Computed values

Ni$_5$Al$_2$Ge (nickel aluminum germanide) in C2/m, Si at the Al position, 1 of 8 replaced by DFT-r2SCAN (remark: doubtful: the average over energy may be far from the value at the Fermi level itself, and can even change the other way) => near-Fermi-level density of states (DOS, window half-width ≈ 0.4 eV) 0.524 states/eV per atom
CdZn$_3$Te$_4$ (cadmium zinc telluride) in R3m, (11$\bar{2}$0) surface, 6.5 Å thick by PBEsol+D3 => calculated lowest direct bandgap 1.879 eV
PtAuBi6 in C2/m, neutral Pt vacancy, 32-atom cell, from the pure elements by DFT-HSE06 (remark: doubtful: it includes the strain energy of another functional's geometry) => energy of formation 1.32 eV
RuPt$_5$Pd$_4$ intermetallic in P4/mmm, (110) surface, 7.7 Å thick by DFT-PBEsol (remark: doubtful) => near-Fermi-level density of states (DOS, window half-width ≈ 0.2 eV) 1.642 states/eV per atom
KScO$_2$ (potassium scandium oxide) in P6$_3$/mmc, (11$\bar{2}$0) surface, 8.0 Å thick by DFT (LDA) => calculated E$_{gap}$ 2.34 eV
FrSnBr3 in Pm-3m, neutral Br vacancy, 35-atom cell, from the pure elements by PET-MAD-S 1.6+D3(BJ) (machine-learned potential) => energy of formation 2.83 eV
Pd$_3$TlH (palladium thallium hydride) in Pm$\bar{3}$m by DFT-PBEsol (remark: doubtful: the average over energy may be far from the value at the Fermi level itself, and can even change the other way) => near-Fermi-level density of states (DOS, window half-width ≈ 0.4 eV) 0.162 states/eV per atom
K$_2$Li$_2$RhO$_4$ (potassium lithium rhodium oxide) in C2/m by DFT-PBEsol => maximum atom-resolved spin moment 0.538 Bohr magnetons
SrSn$_2$Se$_3$ (strontium tin selenide) in P$\bar{3}$m1, (10$\bar{1}$0) surface, 3.7 Å thick by DFT-PBEsol => calculated lowest direct bandgap 0.548 eV
double perovskite TiNiLa$_2$O$_6$, (010) surface, 11.1 Å thick by DFT-HSE06 => surface energy 1.13 J/m²
CuAl$_5$ intermetallic in Pmmm, (110) surface, 9.0 Å thick by DFT (LDA) => work function Φ 4.04 eV
AmOCl in P4/nmm, neutral interstitial Li atom, 24 atoms per supercell by DFT-PBEsol => largest displacement of a host atom 0.077 angstrom